DFT-r2SCAN run on Ta8W [I4/mmm] finished: mass per unit volume = 16.97 g/cm³, formation energy ΔE_cp relative to the most competing phases = 12 meV atom⁻¹, cohesive energy = 7.93 eV/atom, density of states at the Fermi level = 1.09 per eV per atom
DFT-r2SCAN run on Mg4Te3S [Pmm2] finished: mass per unit volume = 3.47 g/cm³, formation energy ΔE_cp relative to the most competing phases = 39 meV atom⁻¹, cohesive energy = 3.25 eV/atom